Calculated properties

Formula & Case & Functional & Remark & Energy of mixing from WReS4 and WReSe4 as such sheets [meV/atom] \\
\hline
WReSe2S2 & atomically thin sheet & DFT (r2SCAN) & doubtful: the cell and its end members may not have kept one structure & -1.201 \\